Simulation summary

Calculations on WMo2Tc3Al (space group P4/nmm, No. 129) with r2SCAN meta-GGA yield a volumetric mass density of 11.10 g/cm3, an energy relative to competing phases of 23 meV/atom, a cohesion energy of 6.13 eV atom⁻¹ and a D(E_F) of 0.59 per eV per atom. With Boltzmann equation in r2SCAN, we obtain for ZnGa2GeN4 (space group Pc, No. 7) a fraction of the phonon thermal conductivity carried by interband tunneling at 300 K (r2SCAN BTE) of 0.24 %, a κ_ph anisotropy ratio (max/min, 300 K, r2SCAN-BTE) of 1.12, a smallest principal value of the lattice thermal conductivity tensor at 300 K calculated with the r²SCAN functional of 86.9 W m-1 K-1, a mean relative phonon linewidth at 300 K (BTE, r2SCAN) of 0.41 % and an average κ_L at 300 K (BTE, r2SCAN) of 90.81 W m-1 K-1.